DFT results

According to r2SCAN, Ca₇Ti₈TcO₂₄ (Pm, monoclinic) (remark: the magnetic order is undecided) has a magnetic moment of 0.12 μB/atom.
At the r2SCAN level, Sc₆Pd₁₆Ge₇ (Fm-3m, cubic) shows a magnetic moment of 0.00 μB/atom.
According to r2SCAN, Sr₆Ce₂O₉ (Cmcm, orthorhombic) (remark: the magnetic order is undecided) has a magnetic moment of 0.12 μB/atom.
At the r2SCAN+D4 level, Si₈Sb₃As₈ (P-3, trigonal) shows a magnetic moment of 0.00 μB/atom.